DFT results

formula, symmetry, functional, density ρ [g/cm^3], energy above the lowest-energy combination of other phases [meV/atom], atomization energy per atom [eV atom⁻¹]
V2Si2O7, P-1, r²SCAN, 3.79, 57, 6.30